First-principles data

We ran transition-state theory on r2SCAN+rVV10 on the ligand transfer F* + AlCl(CH3)2 → Cl* + AlF(CH3)2, which hands Cl to a top Zr atom (originally bonded to 6 F) on amorphous ZrF4 (1.39 nm² cell) (remark: this method missed its lab check on barriers; a higher saddle may lie on the way; a lower path may exist; one site of one small amorphous model; the products lie above the transition state) and found that its log10 of the rate constant of crossing the barrier in s⁻¹ (from the adsorbed state, 150 °C) is 7.3, its log10 of the rate constant of crossing the barrier in s⁻¹ (from the adsorbed state, 250 °C) is 8.5 and its log10 of the rate constant of crossing the barrier in s⁻¹ (from the adsorbed state, 350 °C) is 9.4.
When the reaction O-GeH3* + O3 → O-GeH2(OOOH)* (oxidant's insertion; following O-H* + Ge2H6 → O-GeH3* + GeH4; the grafted Ge is bonded to one O of the surface; GeH3 = germyl) on α-cristobalite SiO2(101) with 4.9 single silanols per nm² (1.63 nm² cell) is calculated with transition-state theory on r2SCAN+rVV10 (remark: not checked against measurements; one determinant describes ozone poorly), the log10 of the rate constant of crossing the barrier in s⁻¹ (from the adsorbed state, 300 °C) is 10.3 and the log10 of the rate constant of crossing the barrier in s⁻¹ (from the adsorbed state, 400 °C) is 10.5.
When the etch step (*N)3Si(NH2) + HF(g) + H2O(g) → (*N)3SiF + H2O(g) + NH3(g) (HF replacing NH2, with H2O as the proton's relay) on NH2/NH-terminated β-Si3N4(10-10) (4.5 NH2/nm², 4.5 NH/nm²) (1.32 nm² cell) is calculated with transition-state theory on RPBE//r2SCAN+rVV10 (remark: r2SCAN+rVV10 missed its lab check on barriers; a proton is already shared or passed in the adsorbed state; this method's largest rise lies between other states), the log10 of the rate constant of crossing the barrier in s⁻¹ (from the adsorbed state, 25 °C) is -0.8, the log10 of the rate constant of crossing the barrier in s⁻¹ (from the adsorbed state, 250 °C) is 5.6 and the log10 of the rate constant of crossing the barrier in s⁻¹ (from the adsorbed state, 600 °C) is 9.1.
When the etch step (*Ge)(*Si)(*SiH)Ge(OH) + H2O(g) + H2O(g) → (*Si)(*SiH)Ge(OH)2 + *GeH + H2O(g) (H2O breaking the Ge-Ge back bond, with a second H2O as the proton's relay) on dimerized Si0.5Ge0.5(100)-(2×1) with all dimer atoms singly capped by hydrogen (at the Ge that starts bonded to O at 1.81, Si at 2.40, Si at 2.47 and Ge at 2.45 Å, whose 2.45 Å bond breaks, 1.22 nm² cell) is calculated with transition-state theory on r2SCAN+rVV10 (remark: this method missed its lab check on barriers; one random arrangement of the alloy), the log10 of the rate constant of crossing the barrier in s⁻¹ (from the adsorbed state, 25 °C) is -20.3, the log10 of the rate constant of crossing the barrier in s⁻¹ (from the adsorbed state, 250 °C) is -6.9 and the log10 of the rate constant of crossing the barrier in s⁻¹ (from the adsorbed state, 600 °C) is 0.3.
When the etch step (*Si)2(*SiF)SiF → the surface without it + SiF2(g) (SiF2 leaving, with its neighbour's F; doped with P; P in place of a subsurface Si, two bonds from the site) on F-terminated Si(100)-(2×1) (one F per dimer atom) (1.18 nm² cell) is calculated with transition-state theory on HSE06-D3(BJ)//r2SCAN+rVV10 (remark: r2SCAN+rVV10 missed its lab check on barriers; a state is metallic, and so sensitive to the k-mesh; for the first to leave a perfect terrace; for very heavy doping, and the dopant's effect is uncertain by about 0.1 eV; its electronic state is in doubt; the products lie above the transition state; the saddle may be that of another motion), the log10 of the rate constant of crossing the barrier in s⁻¹ (25 °C) is -51.7, the log10 of the rate constant of crossing the barrier in s⁻¹ (250 °C) is -22.6 and the log10 of the rate constant of crossing the barrier in s⁻¹ (600 °C) is -7.1.
We ran transition-state theory on HSE06-D3(BJ)//r2SCAN+rVV10 on the reaction O-InMe2* + H2O → O-InMe(OH)* + CH4 (co-reactant's ligand exchange; following O-H* + InMe3 → O-InMe2* + CH4; the grafted In is bonded to one O and one OH of the surface) on α-Al2O3(0001) hydroxylated to 15.3 bridging OH/nm² (1.37 nm² cell) (remark: r2SCAN+rVV10 missed its lab check on barriers) and found that its log10 of the rate constant of crossing the barrier in s⁻¹ (from the adsorbed state, 300 °C) is 4.7 and its log10 of the rate constant of crossing the barrier in s⁻¹ (from the adsorbed state, 400 °C) is 6.0.
We ran transition-state theory on rev-vdW-DF2//r2SCAN+rVV10 on the reaction O-H* + Ti(NMe2)4 → O-Ti(NMe2)3* + HNMe2 (first ligand exchange) on GaAs(110), outermost Ga atoms each bonded to one OH, outermost As atoms each bonded to one H (1.35 nm² cell) (remark: r2SCAN+rVV10 missed its lab check on barriers) and found that its log10 of the rate constant of crossing the barrier in s⁻¹ (from the adsorbed state, 100 °C) is 10.2, its log10 of the rate constant of crossing the barrier in s⁻¹ (from the adsorbed state, 200 °C) is 10.6, its log10 of the rate constant of crossing the barrier in s⁻¹ (from the adsorbed state, 300 °C) is 10.9 and its log10 of the rate constant of crossing the barrier in s⁻¹ (from the adsorbed state, 400 °C) is 11.1.
When the etch step *NH + HCl(g) → Cl (on 2 Mo) + *NH-H (HCl splitting its H-Cl bond; once the site has reacted with 1 HCl) on bare (001) face of beta-phase Mo2N (1.44 nm² cell) is calculated with transition-state theory on RPBE//r2SCAN+rVV10 (remark: not checked against measurements; a barrierless path may exist; a higher saddle may lie on the way; a lower path may exist; its electronic state is in doubt; r2SCAN+rVV10's magnetism here may be an artefact; the saddle covers only a later part of the step; the surface is metastable, as it has a lower form), the log10 of the rate constant of crossing the barrier in s⁻¹ (from the start of the path, 25 °C) is -10.7, the log10 of the rate constant of crossing the barrier in s⁻¹ (from the start of the path, 250 °C) is -0.6 and the log10 of the rate constant of crossing the barrier in s⁻¹ (from the start of the path, 600 °C) is 4.8.
We ran transition-state theory on HSE06-D3(BJ)//r2SCAN+rVV10 with a ωB97M-V cluster correction on the reaction Br* + H* → HBr(g) (recombinative desorption) at the two atoms of one dimer (Ge-Br and Sn-H) on otherwise Cl-passivated Ge(001)-2×1 surface (2.56 nm² cell) (remark: r2SCAN+rVV10 missed its lab check on barriers; the products lie above the transition state) and found that its log10 of the rate constant of crossing the barrier in s⁻¹ (300 °C) is -1.1, its log10 of the rate constant of crossing the barrier in s⁻¹ (400 °C) is 1.0 and its log10 of the rate constant of crossing the barrier in s⁻¹ (500 °C) is 2.6.
We ran transition-state theory on ωB97M-V//r2SCAN+rVV10 on the ligand transfer F* + Hhfac → hfac* + HF, which hands hfac to the added Al atom (originally bonded to 5 F) on α-AlF3(01-12) with one extra AlF3 formula unit (1.92 nm² cell) (remark: r2SCAN+rVV10 missed its lab check on barriers; a higher saddle may lie on the way; a lower path may exist; the barrier may be largely the molecule's release from another site; the products lie above the transition state) and found that its log10 of the rate constant of crossing the barrier in s⁻¹ (from the adsorbed state, 150 °C) is -11.4, its log10 of the rate constant of crossing the barrier in s⁻¹ (from the adsorbed state, 250 °C) is -6.8 and its log10 of the rate constant of crossing the barrier in s⁻¹ (from the adsorbed state, 350 °C) is -3.7.
We ran transition-state theory on r2SCAN+rVV10 on the reaction AlCH3(g) + NH2* → NH(AlH(CH3))* (insertion in a surface bond) at a surface Al atom on (0001) surface of AlN, hydrogen-terminated away from the reaction site (H on three top atoms in four, a neighbouring Al bears H, 1.00 nm² cell) (remark: not checked against measurements; a lower path may exist; the path was followed in a higher electronic state; the surface has already gained unpaired spins; the surface rearranged as it relaxed) and found that its log10 of the rate constant of crossing the barrier in s⁻¹ (from the adsorbed state, 1100 °C) is 10.4, its log10 of the rate constant of crossing the barrier in s⁻¹ (from the adsorbed state, 1350 °C) is 10.8 and its log10 of the rate constant of crossing the barrier in s⁻¹ (from the adsorbed state, 1600 °C) is 11.1.
When the etch step (*NH)(*O)Si(OH)2 + H2O(g) + H2O(g) → (*O)Si(OH)3 + *NH2 + H2O(g) (H2O breaking the Si-N back bond, with a second H2O as the proton's relay; once the site has reacted with 1 H2O) on amorphous Si2N2O with 1.7 NH2, 3.4 OH and 3.4 NH per nm² (at the Si that starts bonded to O at 1.62, O at 1.63, O at 1.66 and N at 1.71 Å, whose 1.71 Å bond breaks, 1.18 nm² cell) is calculated with transition-state theory on RPBE//r2SCAN+rVV10 (remark: r2SCAN+rVV10 missed its lab check on barriers; a higher saddle may lie on the way; its edge-sharing tetrahedra may be unusually reactive; one patch of a glass that a learned potential made; one site of one small amorphous model; the surface is metastable, as it has a lower form), the log10 of the rate constant of crossing the barrier in s⁻¹ (from the adsorbed state, 25 °C) is -23.5, the log10 of the rate constant of crossing the barrier in s⁻¹ (from the adsorbed state, 250 °C) is -8.3 and the log10 of the rate constant of crossing the barrier in s⁻¹ (from the adsorbed state, 600 °C) is -0.3.